Compound, Symmetry, Theory, Result
CuPO4, C2/c, DFT (r2SCAN), nearest neighbours (P–O) 1.54 Å; nearest neighbours (Cu–O) 1.82 Å
Sr3WN3, P63/m, DFT (r2SCAN), nearest neighbours (W–N) 1.85 Å; nearest neighbours (Sr–N) 2.71 Å
Ni14RuIr, Amm2, DFT (r2SCAN), nearest neighbours (Ni–Ni) 2.46 Å; nearest neighbours (Ni–Ir) 2.49 Å; nearest neighbours (Ni–Ru) 2.49 Å
La11In6Si4, I4/mmm, DFT (r2SCAN), nearest neighbours (La–Si) 2.97 Å; nearest neighbours (In–In) 3.07 Å; nearest neighbours (La–In) 3.30 Å
W4Mo, I4/m, DFT (r2SCAN), nearest neighbours (W–Mo) 2.74 Å
Ca2Ru3RhSi4, P-4m2, DFT (r2SCAN), nearest neighbours (Ru–Si) 2.36 Å; nearest neighbours (Rh–Si) 2.37 Å; nearest neighbours (Ca–Ru) 3.18 Å
Ag2Zn2Al, C2/c, DFT (r2SCAN), nearest neighbours (Ag–Al) 2.73 Å; nearest neighbours (Ag–Zn) 2.74 Å
CsInNpBr6, P312, r2SCAN+rVV10, nearest neighbours (Np–Br) 2.77 Å; nearest neighbours (In–Br) 3.20 Å; nearest neighbours (Cs–Br) 3.56 Å